We ran LC-ωPBE-D3(BJ)/SMD//B3LYP-D4 on Si–Sn hydrolysis (cluster: SiH3-SnH3, model for: SiGeSn, reagent and solvent: water) (3 further explicit waters, in pure water, direct path with no adduct) (remark: this method missed its lab check) and found that its Δ‡G at 25 °C (greatest increase from the reactants or any preceding local minimum) is 92.0 kJ/mol and its base-10 logarithm of the per-bond Eyring rate (s⁻¹) in neat water at 25 °C is -3.3.
We ran B2GP-PLYP-D3(BJ)//ωB97X-D3(BJ) on the gas-phase ion-pair formation e⁻ + GaMe(OMe)2 → Ga(OMe)2⁺ + CH3⁻ + e⁻ (remark: not checked against measurements) and found that its thermochemical threshold at 0 K is 10.55 eV.
When 4-atom Rh nucleus on Rh(111) (homoepitaxy) (unreacted with the surface) is calculated with DFT-PBEsol (remark: the same calculation in r2SCAN+rVV10 missed its lab check; its magnetic state differs between methods), the energy of the heaped or upright form less the flat-lying form is 1.06 eV.
When an ordered monolayer of the thiol C12H23F3S (R-SH → RS* + ½ H2, R = 12,12,12-trifluorododecyl) on bare Cu(100) (3.94 molecules per nm², 1 per cell) is calculated with rev-vdW-DF2 (remark: this kind of calculation missed its lab check; without the metal adatoms that real thiolates bind; such changes were mostly too negative), the ΔΦ is -0.37 eV.
When O-site B in monoclinic zirconium dioxide (on the 4e site with 3 Zr + 1 O neighbours at a mean 2.21 Å) is calculated with DFT-HSE06 (remark: the host's gap may be too narrow), the (+1/+3) thermodynamic transition level above the valence band edge is 3.70 eV, the (+1/+3) thermodynamic transition level below the conduction band edge is 1.57 eV, the (-1/+1) thermodynamic transition level above the valence band edge is 4.50 eV, the (-1/+1) thermodynamic transition level below the conduction band edge is 0.77 eV, the (-3/-1) thermodynamic transition level above the valence band edge is 4.72 eV and the (-3/-1) thermodynamic transition level below the conduction band edge is 0.55 eV.
When gaseous Htfac (name: trifluoroacetylacetone (enol)) is calculated with PBE0-D3(BJ)//ωB97X-D3(BJ), the vertical ionisation energy (VIE) is 9.91 eV.
When a Si atom (bonded to C and 3 Cl, and to Si of the surface) of intact adsorbed SiMeCl3 on clean (010) face of orthorhombic NiSi (Pnma, shortest axis b) (coverage 0.89 per nm²) is calculated with r2SCAN ΔSCF on r2SCAN+rVV10 geometries (remark: not checked against measurements; the thin slab distorts; the surface is metastable, as it has a lower form; at best metastable, as a reacted form is lower), the core-level Si 2p3/2 binding-energy shift (relative to Si bonded to C and 3 Cl in gaseous SiMeCl3, after adding the adsorbate-free surface's work function) is -3.04 eV, the initial-state part of the Si 2p3/2 shift (relative to Si bonded to C and 3 Cl in gaseous SiMeCl3, after adding the adsorbate-free surface's work function) is -0.15 eV and the final-state (screening) part of the Si 2p3/2 shift (relative to Si bonded to C and 3 Cl in gaseous SiMeCl3, after adding the adsorbate-free surface's work function) is -2.89 eV.
We ran r2SCAN ΔSCF on r2SCAN+rVV10 geometries on a surface Zn atom (bonded to 4 O; 2.6 Å below the adsorbate-free surface's top heavy atom) beside the adsorbed product of the step O-H* + O-Mg(C5H5)* → (O)2Mg* + CpH (earlier: MgCp2 binds at O-H and loses Cp as CpH) on amorphous InGaZnO4 surface at a coverage of 6.9 OH per nm² (coverage 0.86 per nm²) (remark: its lab check passed, but had no case like this; one small patch, and a learned potential made the glass; the surface is metastable, as it has a lower form; the product may have lower forms) and found that its XPS chemical shift of Zn 2p3/2 from the substrate component is 0.51 eV, its initial-state term of ΔEB(Zn 2p3/2) relative to the substrate line is 0.29 eV and its final-state contribution to the Zn 2p3/2 core-level shift relative to the substrate peak is 0.22 eV.